DFT results

Calculations on the dissociative attachment process e + GeHI3 → H⁻ + GeI3 in the gas phase with CCSD(T)//ωB97X-D3(BJ) (remark: not checked against measurements) yield a thermodynamic threshold (T = 0 K) of 2.29 eV.
Calculations on the dipolar dissociation (DD) channel e⁻ + TeOF2 → O⁻ + [TeF2]⁺ + e⁻ (gas phase) with ωB97M-V//ωB97X-D3(BJ) (remark: not checked against measurements) yield a thermodynamic threshold (T = 0 K) of 11.98 eV.